DFT results

1. CaScAs (P4/nmm): WC volume per atom 22.9 A^3/atom
2. Ba2AgAuAsP (Cm): r2SCAN average distance from Ag to its 3 nearest neighbors 2.623 Å, average distance from Au to its 3 nearest neighbors 2.613 Å
3. hcp gold (P6₃/mmc), +1% uniaxial strain parallel to [11-20]: SevenNet-0 (machine-learned potential) lowest zone-center optical phonon frequency (negative if imaginary) 34.94 cm^-1
4. KRbAgRhF₆ (F-43m): PBEsol Hill shear modulus 13.38 GPa, E_VRH 37.19 GPa, highest zone-center phonon frequency of the computed cell 506.3 cm^-1, Poisson's ratio (Hill) 0.390, longitudinal acoustic velocity (polycrystalline average) 3.976 km s⁻¹, transverse wave speed cT in a polycrystalline solid 1.690 km s⁻¹